Computed values

Compound  Symmetry  System  Method  Remark  Result
yttrium-doped R3m InGaZnO₄ with a dopant concentration of 1.4×10²¹ cm⁻³ (11.1% of the zinc sites)  -  non-SOC calculation, crystal with distinct Ga and Zn layers, ordered array of charge-neutral dopants, undoped lattice constants from r2SCAN  r²SCAN  the same calculation in HSE06 missed its lab check  E_F − E_V 3.246 eV; optical band gap widening 1.510 eV; m*_e,opt 0.469 m_0; unscreened plasma frequency 2.00 eV
HfZrO₄ (HZO)  P2₁  substitutional S on the O site, ordered alloy, Wyckoff position 2a, neighbors: 2 Zr + 1 Hf + 1 O, mean distance 2.21 Å  r2SCAN with HSE06 band edges  a further charge may be stable  highest stable charge state 6 e
amorphous In-Zn mixed oxide with a molar In-to-Zn ratio of 1:5  -  Zn atom (bonded to 4 O; 3.72 Å from the defect) at interstitial H (charge -1; as a hydroxyl; nearest metals Zn at 2.3 Å, Zn at 2.3 Å, Zn at 2.5 Å, Zn at 2.5 Å and In at 2.6 Å)  HSE06 on r2SCAN geometries  such values missed their lab check; a learned potential made the glass; it may ionize in a larger cell; metals trap two of the electrons, and in HSE06 such forms are almost never as stable as charge +1  ⁶⁷Zn quadrupole coupling constant (C_Q) 22.5 MHz
fluorine impurity at the (10-13)[1-210] symmetric tilt boundary in hexagonal close-packed ruthenium  -  0.67 nm² per solute atom  GGA-PBEsol  the same calculation in r2SCAN missed its lab check  segregation energy at the preferred site with respect to the substitutional position in bulk Ru (negative = exothermic) -1.54 eV
rhombohedral LaAlO3  R-3c  Mn on Al's site, net spin 3 μB at charge +1 and 4 μB at charge 0  r²SCAN  a lower electronic state was found; such barriers missed their lab check, and real ones can be far lower  activation barrier for capture of an electron at charge +1, Marcus model 0.10 eV; classical thermal barrier for hole capture from the 1D configuration-coordinate model, starting charge state 0 0.36 eV; Marcus barrier for hole capture in charge state 0 0.26 eV
complex of hydrogen with silicon-site boron close to where Si₄O₅N₂ meets (001)-oriented Si  -  7.7 Å from interface 1 on the Si side  TASK  one site in one model; shallow levels aren't counted  stable defect charge state q from VBM to CBM of Si 0.00 e
transition state for the insertion reaction Sn(CH₃)₄ + SiF₂ → Sn(SiF₂CH₃)(CH₃)₃ in the gas phase  -  singlet reaction channel  ωB97X-D3(BJ)  -  breaking tin–carbon bond distance 2.44 Å; Mayer bond order for the Sn-C bond being cleaved 0.45; length of the forming Sn–Si bond 2.65 Å; Mayer bond index for the forming Sn-Si bond 0.63; length of the forming Si–C bond 2.17 Å; Mayer bond index for the forming Si-C bond 0.66
amorphous HfO₂ with 6.7 OH groups/nm²  -  Hf atom (in C6H17HfN2O; bonded to O and 2 N, and to 3 O of the surface) of the adsorbed product of the step O-Hf(NEtMe)3* + H2O → O-Hf(NEtMe)2(OH)* + HNEtMe (earlier: Hf(NEtMe)4 binds at O-H and loses NEtMe as HNEtMe), 0.84 nm⁻² coverage  PBEsol ΔSCF on r2SCAN+rVV10 geometries  its lab check passed, but had no case like this; one small patch, and a learned potential made the glass; the product may have lower forms; less sure for a transition metal in a compound  binding energy offset of the hafnium 4f7/2 photoemission peak from the substrate's own peak -0.61 eV
clean TiN(100) slab  -  surface Ti atom (bonded to H and 5 N; 0.1 Å above the adsorbate-free surface's top heavy atom) beside the adsorbed product of the step BH3 → BH2* + H*, 0.86 nm⁻² coverage  r2SCAN+rVV10  the product may have lower forms  d_Ti-H 1.76 Å; smallest bond length d(Ti–N) 2.11 Å; largest bond length d(Ti–N) 2.23 Å
amorphous In-Ga mixed oxide with a molar In-to-Ga ratio of 1:2  -  O atom (bonded to 3 Ga at 1.84 to 2.11 Å), pristine structure from quench run 7  LAK on r2SCAN geometries  such values missed their lab check; a learned potential made the glass  oxygen-17 quadrupolar coupling C_Q 4.24 MHz
O-precovered W(110) (0.5 ML, 3-fold hollows, 2×1 overlayer)  -  reaction Si2Cl6 → SiCl3* + SiCl3* (dissociative adsorption; SiCl3 = trichlorosilyl), 1.13 nm² supercell  r2SCAN+rVV10  -  change in the product's energy relative to the separated reactants on including ZPE 0.05 eV
Mo-doped In₂O₃ (Ia-3, 9.5×10²⁰ cm⁻³, 3.12% of In sites substituted)  -  neutral dopant in a periodic supercell, site coordinated by 6 O, undoped r2SCAN lattice parameters, site symmetry -3, without SOC  LAK on r2SCAN geometries  not checked against measurements; another form is close in energy, and other methods may prefer it; dopant states pin the Fermi level, so the carrier count is an estimate  penetration of the Fermi level into the rigid conduction band of the undoped host filled with as many electrons 0.359 eV; rigid-band density of states at the Fermi level of the undoped host at the same electron concentration 5.3e+20 per eV per cm³
pristine copper (100) substrate  -  Cl atom (bonded to 4 Cu of the surface) of the adsorbed product of the step WCl5 → WCl4* + Cl*, 0.99 nm⁻² coverage  r2SCAN on r2SCAN+rVV10 geometries  may be in another magnetic state; the product may have lower forms  ground-state partial charge on Cl from Bader analysis -0.56 e; final-state Bader charge of Cl, including the core-hole charge -0.04 e; Bader electrons gained by the adsorbate upon core-hole creation (overestimates the charge transfer) 0.62
OsSi (osmium monosilicide)  Pm-3m  Os interstitial  PBEsol + transition-state theory with r2SCAN vibrations  the same calculation in r2SCAN missed its lab check on diffusion in compounds; a lower path may exist  log10 of the defect diffusion coefficient in cm²/s at 300 °C -8.8
atomic F on the Si-terminated PtSi(011) surface  -  axes b < a < c, the most weakly bound atom of an adsorbed layer of 5.1 F atoms/nm² (4 per cell), with the others left on the surface, most stable site  rev-vdW-DF2  -  height of F relative to the top atomic plane of the clean surface 1.52 Å; minimum F–Si interatomic distance 1.61 Å; d(F–F) to the nearest other atom of the adlayer 3.75 Å; q_Bader(F) -0.82 e
CCHCHCHC on Al/Ir-terminated IrAl(110) with 15.6 preadsorbed Al atoms/nm²  -  supercell area of 1.02 nm²  rev-vdW-DF2  -  shortest interfacial C–Al bond, adsorbate C to surface Al 1.95 Å; maximum C-C bond length within the adsorbate 1.47 Å; longest carbon-hydrogen bond length in the adsorbate 1.10 Å